Simulation summary

* interstitial H in amorphous In-Ga-Zn oxide (In:Ga:Zn = 1:3:2): DD-PBE0 (remark: a learned potential made the glass; leaves out levels buried in the valence band) standard deviation over sites of the filled Kohn-Sham level of H (charge -1) 0.20 eV
* H interstitial in amorphous In-Ga-Zn-O (In:Ga:Zn = 2:2:1): DD-PBE0 (remark: a learned potential made the glass; leaves out levels buried in the valence band) standard deviation over sites of the filled Kohn-Sham level of H (charge -1) 0.31 eV
* H interstitial in amorphous In-Ga-Zn-O (In:Ga:Zn = 4:1:1): HISS (remark: a learned potential made the glass; leaves out levels buried in the valence band) standard deviation over sites of the filled Kohn-Sham level of H (charge -1) 0.12 eV
* H_i in a-InGaZnO₄: HSE06 (relaxed in HSE06) (remark: a learned potential made the glass; probably too shallow; leaves out levels buried in the valence band) standard deviation over sites of the filled Kohn-Sham level of H (charge -1) 0.22 eV
* interstitial H in amorphous In-Zn oxide (In:Zn = 1:1): HSE06 (remark: a learned potential made the glass; probably too shallow; leaves out levels buried in the valence band; some of its traps are shallow in r2SCAN, and may ionise in a larger cell) standard deviation over sites of the filled Kohn-Sham level of H (charge -1) 0.19 eV
* H interstitial in amorphous In-Ga-Zn-O (In:Ga:Zn = 5:1:3): DD-PBE0 (remark: a learned potential made the glass; leaves out levels buried in the valence band) standard deviation over sites of the filled Kohn-Sham level of H (charge -1) 0.22 eV
* H interstitial in amorphous In-Ga-Zn-O (In:Ga:Zn = 1:1:2): HSE06 (relaxed in HSE06) (remark: a learned potential made the glass; probably too shallow; leaves out levels buried in the valence band) standard deviation over sites of the filled Kohn-Sham level of H (charge -1) 0.22 eV
* H_i in a-Ga₂O₃: HSE06 (remark: a learned potential made the glass; probably too shallow; leaves out levels buried in the valence band) standard deviation over sites of the filled Kohn-Sham level of H (charge -1) 0.25 eV
* H interstitial in amorphous In-Ga-Zn-O (In:Ga:Zn = 3:1:1): DD-PBE0 (remark: a learned potential made the glass; leaves out levels buried in the valence band) standard deviation over sites of the filled Kohn-Sham level of H (charge -1) 0.18 eV